Calculated properties

tetragonal RuRh2In4 intermetallic [I4/mmm] / r²SCAN / spectral width of the indefinite-permittivity range 0.00 eV / mean ε2 over 800–2500 nm (interband only, no Drude term) 31
tetragonal Ti4PdCu intermetallic [P4/mmm] / r²SCAN / spectral width of the indefinite-permittivity range 0.00 eV / mean ε2 over 800–2500 nm (interband only, no Drude term) 43
rhombohedral tin bismuth antimonide (Sn4BiSb2) [R-3m] / r2SCAN+rVV10 / spectral width of the indefinite-permittivity range 0.00 eV / mean ε2 over 800–2500 nm (interband only, no Drude term) 113
La2Ag3Zn4Ga [P-4m2] / r²SCAN / spectral width of the indefinite-permittivity range 0.00 eV / mean ε2 over 800–2500 nm (interband only, no Drude term) 46